Simulation summary

Calculations on MgZn2Se3 (space group Cmc2_1) with HSEsol yield a static ε_r of 8.
With r²SCAN, we obtain for Li3BiS3 (space group P-31m) a static ε_r of 28.
With HSE, we obtain for AgZnGaS3 (space group Cm) a static ε_r of 9.
As measured, Mg2Ge (Fm-3m) has a static permittivity of 21.7. Calculations on cubic dimagnesium germanide with HSE yield a static ε_r of 21.